{"compound": "Sr2Pd6BSi", "space_group": "C2/m, No. 12", "system": "neutral interstitial hydrogen, 30-site supercell", "method": "BEEF-vdW", "density of states within about 0.4 eV of the Fermi energy [states/eV per atom]": 0.406}
{"compound": "CaAlAsO", "space_group": "P63mc", "system": "(11-20) surface, 9.7 Å film", "method": "r2SCAN", "CBM depth below vacuum [eV]": 2.28}
{"compound": "TaRu3Co2Al4", "space_group": "Amm2", "method": "PBEsol", "Θ_D (elastic) [K]": 507.7}
{"compound": "K4OBr2", "space_group": "I4/mmm", "system": "(100) surface, 10.2 Å film", "method": "HSE06", "surface energy γ [J/m2]": 0.18}